Calculated properties

| Crystal | Symmetry | System | Theory | Remark | Result |
|---|---|---|---|---|---|
| CaIn2O4 | Cmcm | no spin | r2SCAN meta-GGA | - | volume 12.6 Å³/atom |
| monoclinic Cu2NbO4F | P21/c, monoclinic | - | r2SCAN meta-GGA | the magnetic order is undecided | net moment 0.12 μB/atom |